Computed values

| Compound | Space group | Case | Theory | Remark | VBM depth below vacuum [eV] | observed |
|---|---|---|---|---|---|---|
| Ba4SbTe2Br | I4/mmm | (100) surface, 3.4 Å film | r²SCAN | - | 3.13 | - |
| SrLaGaO4(100) surface | I4mm | 3.8 Å thin film | HSE | - | 5.44 | - |
| Ca2NbN3(110) surface | C2/c | 10.8 Å thin film | HSE | - | 2.85 | - |
| TlHgCl3(010) surface | Pnma | 8.6 Å thin film | HISS | - | 7.61 | - |
| SnO2(001) surface | Pnma | 16.9 Å thin film | MVS | - | 8.55 | SnO2 (P42/mnm): ionisation energy = 7.9 eV |
| Cd5STe4 | Cm | (010) surface, 4.5 Å film | r2SCAN+D4 | - | 5.73 | - |
| ordered MoS0.5Se1.5 | - | sheet | optB88-vdW | doubtful | 5.76 | - |
| Te2As2Se | - | neutral Te_Se in a sheet, 60-atom simulation cell | HSE | - | 5.17 | - |